Computed values

[DFT (PBEsol)] GaSe, neutral Ga-on-Se antisite in a sheet, 32-atom cell: thickness excluding van der Waals radii = 3.858 Å, mean outward NN displacement Δr around the defect = 0.035 Å, maximum host-atom displacement Δr_max = 0.830 Å
[DFT (PBE)] SiTe₂, In incorporated on the Si sublattice (In_{Si}) in a sheet, 14.3% In: thickness excluding van der Waals radii = 3.393 Å, mean dopant–neighbour distance over the 6 closest atoms = 2.951 Å, relative change in area per atom = 1.820 %
[PBE+D3(BJ)] ZnI₂O₆ [P3, no. 143], two-dimensional crystal, 1 layer: thickness excluding van der Waals radii = 3.226 Å, lattice constant a = 5.705 Å
[DFT (PBEsol)] CuO, Bi incorporated on the Cu sublattice (Bi_{Cu}) in a sheet, 25% Bi: thickness excluding van der Waals radii = 1.348 Å, mean dopant–neighbour distance over the 4 closest atoms = 2.200 Å, relative change in area per atom = 3.696 %
[DFT (PBE)] TaMoS₄, P incorporated on the S sublattice (P_{S}) (next to 1 Mo and 2 Ta) in a sheet, 6.25% P: thickness excluding van der Waals radii = 3.147 Å, mean dopant–neighbour distance over the 3 closest atoms = 2.440 Å, relative change in area per atom = 0.031 %
[DFT (PBEsol)] ordered In₀.₅Ga₀.₅Se₀.₅Te₀.₅, neutral In-site vacancy (V_{In}) in a sheet, 36-atom cell: thickness excluding van der Waals radii = 5.364 Å, mean outward NN displacement Δr around the defect = -0.832 Å, maximum host-atom displacement Δr_max = 1.284 Å
[DFT (PBE)] FeI₂, Ga incorporated on the Fe sublattice (Ga_{Fe}) in a sheet, under +0.5% of biaxial strain in its plane, 8.33% Ga (remark: not the ground state): thickness excluding van der Waals radii = 3.245 Å, mean dopant–neighbour distance over the 6 closest atoms = 2.860 Å, relative change in area per atom = 0.000 %
[DFT (PBE)] GeSe, neutral Se-site vacancy (V_{Se}) in a sheet, 36-atom cell: thickness excluding van der Waals radii = 2.716 Å, mean outward NN displacement Δr around the defect = -0.445 Å, maximum host-atom displacement Δr_max = 0.749 Å
[DFT (PBEsol)] GeCrTe₃, Al incorporated on the Cr sublattice (Al_{Cr}) in a sheet, 16.7% Al: thickness excluding van der Waals radii = 3.475 Å, mean dopant–neighbour distance over the 6 closest atoms = 2.799 Å, relative change in area per atom = 0.660 %
[DFT (PBE)] Ge2PBr, Li substituting for Ge (3-fold site) in a sheet, 6.25% Li: thickness excluding van der Waals radii = 8.730 Å, mean dopant–neighbour distance over the 3 closest atoms = 2.502 Å, relative change in area per atom = 3.074 %
[DFT (PBEsol)] ScInSb₂Te₆, neutral Te-site vacancy (V_{Te}) (site 3 of 6) in a sheet, 20-atom cell: thickness excluding van der Waals radii = 7.446 Å, mean outward NN displacement Δr around the defect = -0.039 Å, maximum host-atom displacement Δr_max = 0.419 Å
[DFT (r2SCAN)] Ga2TeSe, Cd substituting for Ga (next to 1 Ga and 3 Te) in a sheet, 12.5% Cd: thickness excluding van der Waals radii = 5.174 Å, mean dopant–neighbour distance over the 4 closest atoms = 2.743 Å, relative change in area per atom = -2.277 %